Simulation summary

Within LAK on r2SCAN geometries, an H atom (neighbours In at 1.79 Å (which has 5 O); nearest O at 2.74 and 2.76 Å) at an O vacancy holding two H (charge 0; as two H on metals; the missing O was bonded to 2 In, 1 Ga and 1 Zn; nearest metals Ga at 1.8 Å, In at 2.2 Å, In at 2.3 Å, Zn at 2.3 Å and In at 3.6 Å) in InGaZnO₄ quenched into the amorphous state at 270 K ps⁻¹ (remark: such values missed their lab check, which had only other elements; a learned potential made the glass) is found to have a ²H C_Q of 0.055 MHz and a ηQ of 0.10.